r²SCAN predicts that Ag5In2Sn2 [No. 2] has an average Bader charge of Ag of -0.15 e, an average Bader charge of In of 0.30 e and an average Bader charge of Sn of 0.08 e.
r²SCAN+rVV10 gives C14H9Cu2N5S2 [P21] an average Bader charge of Cu of 0.71 e, an average Bader charge of C of 0.28 e, an average Bader charge of N of -1.34 e, an average Bader charge of H of 0.13 e and an average Bader charge of S of 0.12 e.
r²SCAN gives N2Ra2Zn [No. 139] an average Bader charge of Ra of 1.41 e, an average Bader charge of Zn of 0.53 e and an average Bader charge of N of -1.68 e.
r²SCAN gives B2CLa [No. 166] an average Bader charge of La of 1.64 e, an average Bader charge of B of 0.38 e and an average Bader charge of C of -2.40 e.